| compound | case | functional | remark | 298 K enthalpy referenced to the isolated reactants [kJ/mol] |
|---|---|---|---|---|
| gas-phase adduct of MoBr4 with N2H4 preceding protonolysis to Mo(NH2NH)Br3 and HBr | triplet | PW6B95-D3(BJ)//ωB97X-D3(BJ) | not checked against measurements | -107.0 |
| product complex of the gas-phase protolysis Ti(N(CH3)2)3Cp + N2H4 → Ti(N(CH3)2)2(NH2NH)Cp + HN(CH3)2 | singlet | PBE0-D3(BJ)//ωB97X-D3(BJ) | not checked against measurements | -48.0 |
| product complex (PC) for NiCl2 + HBr → NiBrCl + HCl (protolysis, gas phase) | triplet | r2SCAN-D4//ωB97X-D3(BJ) | not checked against measurements | -48.2 |
| gas-phase adduct of WO(CH3O)2F2 with CH3OH preceding protonolysis to WO(CH3O)3F and HF | singlet | PW6B95-D3(BJ)//ωB97X-D3(BJ) | not checked against measurements | -64.3 |
| reactant-side complex (gas-phase silylation, WOF4 + SiH2Cl2 → WO(SiHCl2)F3 + HF) | singlet | PW6B95-D3(BJ)//ωB97X-D3(BJ) | not checked against measurements | -28.8 |
| reactant complex of the gas-phase ligand exchange ScCp2Cl + AlCl3 → ScCpCl2 + AlCpCl2 | singlet | PBE0-D3(BJ)//ωB97X-D3(BJ) | not checked against measurements | -178.0 |
| the reactant complex of the gas-phase protolysis Mo(CH3O)2Cl2 + CH3OH → Mo(CH3O)3Cl + HCl | triplet | PW6B95-D3(BJ)//ωB97X-D3(BJ) | not checked against measurements | -84.3 |
| intermediate of the gas-phase ligand exchange Ni(EtCp)2 + AlCl3 → Ni(EtCp)Cl + Al(EtCp)Cl2 | triplet, with both the old and the new bonds | PW6B95-D3(BJ)//ωB97X-D3(BJ) | not checked against measurements | -67.1 |
| product complex of the gas-phase protolysis Sc(Me-amd)Cp2 + HI → Sc(Me-amd)CpI + CpH | singlet; Me-amd: N,N'-dimethylacetamidinate | r2SCAN-D4//ωB97X-D3(BJ) | not checked against measurements | -51.1 |
| product complex of the gas-phase abstraction Ru(dmbd)(CO)3 + O → Ru(CH3C(CH2)C(CH2)CH2)(CO)3 + OH | triplet; dmbd: 2,3-dimethylbutadiene | PBE0-D3(BJ)//ωB97X-D3(BJ) | not checked against measurements | -155.3 |
| intermediate complex in the gas-phase insertion reaction of TiI4 with GeH2 forming Ti(GeH2I)I3 | singlet, with both the old and the new bonds | ωB97M-V//ωB97X-D3(BJ) | not checked against measurements | -125.6 |
| intermediate of the gas-phase ligand exchange PtH(CH3)(cod) + AlH3 → PtH2(cod) + AlH2(CH3) | singlet, with both the old and the new bonds; cod: 1,5-cyclooctadiene | r2SCAN-D4//ωB97X-D3(BJ) | not checked against measurements | -104.2 |
| intermediate of the gas-phase silylation Ir(acac)(CO)2 + Si2Cl6 → Ir(SiCl3)(CO)2 + SiCl3OC(CH3)(CHC(CH3)(O)) | singlet, whose only reacting bonds are the old Ir-O and the new Ir-Si, off the path; acac: acetylacetonate | ωB97M-V//ωB97X-D3(BJ) | not checked against measurements | -132.4 |
| the reactant complex of the gas-phase abstraction Pt(MeCp)(CH3)3 + F → Pt(cyclo[C(CH2)CHCHCHCH])(CH3)3 + HF | doublet | r2SCAN-D4//ωB97X-D3(BJ) | not checked against measurements | -220.0 |
| product complex (PC) for CrO2Cl2 + N2H4 → CrO2(NH2NH)Cl + HCl (protolysis, gas phase) | singlet | PW6B95-D3(BJ)//ωB97X-D3(BJ) | not checked against measurements; spin-contaminated | -64.5 |
| the reactant complex of the gas-phase protolysis Sc(OH)2Cl + H2O → Sc(OH)3 + HCl | singlet | ωB97M-V//ωB97X-D3(BJ) | not checked against measurements | -98.8 |